Formula & System & Theory & Remark & Stable defect charge at E_F − E_V = 0, with E_V that of GaAs [e] & q (E_F at GaAs CBM) [e] \\
\hline
interstitial hydrogen close to the interface between HfO2 and GaAs(110) & 0.2 Å into the GaAs from interface 2, the lower (110) face of GaAs against HfO2, bonded to 1 O at charge +1, bonded to 2 Hf at charge -1 & HISS & one site in one model; shallow levels aren't counted; its depth differs with its charge & 1 & -1 \\
O vacancy with added F near the Al2O3/Ga-terminated GaAs(001) interface & 0.1 Å into the amorphous Al2O3 from interface 1, the upper cation-terminated (001) face of GaAs against Al2O3 & TASK & one site in one model; shallow levels aren't counted & 1 & -1 \\
interstitial H near the interface of pseudomorphic In0.5Ga0.5P on GaAs(001) & 4.2 Å into the GaAs from interface 1, bonded to 1 As + 1 Ga at charge +1, bonded to 1 Ga at charge -1 & HSE & one site in one model; shallow levels aren't counted & 1 & -1 \\